* Hf7Co6 in R-3m: r²SCAN (remark: doubtful) lattice parameter c 26.27 Å
* silica in P6322: LDA (remark: doubtful) orientationally averaged effective hole mass (harmonic average) 1.607 m0
* TaPtSi in P-62m: r²SCAN atomic volume 15.2 A^3/atom
* Ca2Cu3AlPb4 in P-4m2: LAK DOS within ~0.2 eV of EF 0.310 states/eV per atom